Task: estimate the HSE06 hybrid DFT result for a substitutional molybdenum impurity at the gallium site (Mo_Ga) in GaAl7N8 (space group Cm, No. 8) (ordered alloy).
Answer: nearest-neighbour Mo–N distance, charge state 0 2.04 Å, off-center distance of the Mo dopant, charge state 0 0.13 Å, nearest-neighbour Mo–N distance, charge state -1 2.08 Å, off-center distance of the Mo dopant, charge state -1 0.12 Å, nearest-neighbour Mo–N distance, charge state -2 2.16 Å and off-center distance of the Mo dopant, charge state -2 0.19 Å